## amorphous ZrSiO4 network, reaction Si-O + H2O → Si-OH + H-O of one molecule with one Si-O bond, for one 1.64 Å Si–O bond chosen for a low-energy transition state, attacked Si bonded to 4 O, leaving O bonded to 1 Si and 2 Zr at 100° and 137° to that bond
r2SCAN+rVV10 results
remark: this method missed its lab check on reaction energies; a learned potential made the glass; other bonds change too; the search is unsure in glasses with a metal; the attacked bond doesn't fully break
energy of the product minus that of the free molecule plus the empty glass: -0.55 eV

## a-Si3N4 with an areal density of 4.3 per nm² for NH2 and 4.3 per nm² for NH, reaction N-H* + MoO2Cl2 → N-MoO2Cl* + HCl at a full inhibitor layer of benzenethiol (bound by PhSH + NH2* → C6H5S* + NH3; 3.4 per nm²), less one molecule per cell,, surface cell area 1.16 nm²
r2SCAN+rVV10 results
remark: not checked against measurements; its edge-sharing tetrahedra may be unusually reactive; one patch of a glass that a learned potential made; the slab has a lower form
apparent activation energy relative to the separated reactants: 0.31 eV
activation energy E_a referenced to the adsorbed state: 1.34 eV